germanium(IV) nitride [I-43d] / DFT (PBEsol) / calculated energy gap 1.89 eV